Computed values

film of Nb3Ge (110) (Pm-3n) on CdTe (110) (F-43m)
functional: r2SCAN+rVV10
remark: this method failed a lab check: work of separation
work of separation: 2.25 J/m²

film of Ti2AlN (0001) (P6_3/mmc) on GdTaO4 (010) (P2/c)
functional: r2SCAN+rVV10
shortest distance across: 2.09 Å
interface dipole: 1.11 eV

film of BaNb7O9 (001) (P4/mmm) on AgInO2 (01-12) (R-3m)
functional: r2SCAN+rVV10
shortest distance across: 2.11 Å
interface dipole: -1.58 eV

film of ErAs (100) (Fm-3m) on WS2 (0001) (P6_3/mmc)
functional: r2SCAN+rVV10
shortest distance across: 3.46 Å
interface dipole: -0.11 eV

film of AlP (110) (F-43m) on Ge (110) (Fd-3m)
functional: r2SCAN+rVV10
work of separation: 2.22 J/m²
shortest distance across: 2.39 Å
interface dipole: -0.21 eV

In0.6875Al0.1875Ga0.125P/AlAs on GaAs(110)
functional: HSE06+SOC
electron barrier from the first layer into the second: -0.066 eV
hole barrier from the first layer into the second: 0.072 eV
computed first layer's gap: 1.963 eV
computed second layer's gap: 1.969 eV

Ag3Sb on AlGaN2(10-10)
functional: r2SCAN with HSE06 band edges
remark: this method failed its lab check
electron barrier: 2.10 eV
hole barrier: 2.09 eV

ScSb on β-Ga2O3(100)
functional: r2SCAN with HSE06 band edges
remark: this method failed its lab check
electron barrier: 0.03 eV
hole barrier: 4.16 eV

film of ScB2 (10-11) (P6/mmm) on FeGa3 (101) (P4_2/mnm)
functional: r2SCAN+rVV10
remark: this method failed a lab check: work of separation
work of separation: 3.26 J/m²

film of Zr9S2 (110) (I4_1/amd) on CaF2 (110) (Fm-3m)
functional: r2SCAN+rVV10
shortest distance across: 2.21 Å
interface dipole: 2.07 eV

film of NbAs (101) (I4_1md) on AgGaS2 (110) (I-42d)
functional: r2SCAN+rVV10
remark: this method failed a lab check: work of separation
work of separation: 2.10 J/m²

O-terminated diamond (001) covered by TiRu
functional: r2SCAN
interface energy: -4.08 J/m²